CdGa2SnO6 [C2/c]
functional: HSE06 hybrid DFT
formation enthalpy: -1.7 eV per atom

Rh8Cu [I4/mmm]
functional: r2SCAN meta-GGA
formation enthalpy: 0.1 eV per atom

Pt3Cu [R-3m]
functional: DFT (PBEsol)
formation enthalpy: -0.1 eV per atom

SrCaRuCuZn6 [Cm]
functional: DFT (PBEsol)
formation enthalpy: -0.1 eV per atom

YZrCoNiAl [Pmm2]
functional: BEEF-vdW
remark: doubtful: it includes the strain energy of another functional's geometry
formation enthalpy: -0.4 eV per atom

Mg2CdSe3 [Cc]
functional: r²SCAN+SOC
remark: doubtful: it includes the strain energy of another functional's geometry
formation enthalpy: -1.2 eV per atom

Ba2Sc2O2Te3 [C2/m]
functional: TPSS
remark: doubtful: it includes the strain energy of another functional's geometry
formation enthalpy: -2.3 eV per atom

ScHf2Si2 [P4/mbm]
functional: r²SCAN+SOC
remark: doubtful: it includes the strain energy of another functional's geometry
formation enthalpy: -0.8 eV per atom

ScRhGe [Pnma]
functional: PET-OMat-S (machine-learned potential)
formation enthalpy: -1.0 eV per atom

RhNi3Pt [Cm]
functional: r2SCAN meta-GGA
formation enthalpy: -0.1 eV per atom

Sc5SiSe4 [I4/m]
functional: SCAN
remark: doubtful: it includes the strain energy of another functional's geometry
formation enthalpy: -1.6 eV per atom

W2Au10ZnPd3 [Amm2]
functional: DFT (PBEsol)
formation enthalpy: 0.1 eV per atom

La4AlIn3Se8 [Cm]
functional: HSE06 hybrid DFT
formation enthalpy: -1.5 eV per atom

AgSn2As3 [Cc]
functional: DFT (PBEsol)
formation enthalpy: 0.0 eV per atom

CuZnAs [P6_3mc]
functional: DFT (PBEsol)
formation enthalpy: 0.0 eV per atom

Ti2MoWAg6Al6 [Fmmm]
functional: DFT (PBEsol)
formation enthalpy: 0.1 eV per atom

Ta2NbW6Al3 [Immm]
functional: r2SCAN meta-GGA
formation enthalpy: 0.1 eV per atom

ScInW2O8 [P-3m1]
functional: HSE06 hybrid DFT
formation enthalpy: -2.3 eV per atom

Fe2Co8Ni5Pd [Cm]
functional: r2SCAN meta-GGA
formation enthalpy: 0.0 eV per atom

Nb2Fe3Al [P63/mmc]
functional: MS1
remark: doubtful: it includes the strain energy of another functional's geometry
formation enthalpy: -0.3 eV per atom

Rb2NiCl5 [I4mm]
functional: WC
remark: doubtful: it includes the strain energy of another functional's geometry
formation enthalpy: -1.3 eV per atom

Fr2NaFeCl6 [Fm-3m]
functional: DFT (PBEsol)
formation enthalpy: -1.5 eV per atom

HfSnPtSe6 [R3], nanosheet, 1 monolayer
functional: rVV10
formation enthalpy: -0.5 eV per atom

Ba2Rh [P-3m1]
functional: HSE06 hybrid DFT
remark: doubtful: it includes the strain energy of another functional's geometry
formation enthalpy: -0.2 eV per atom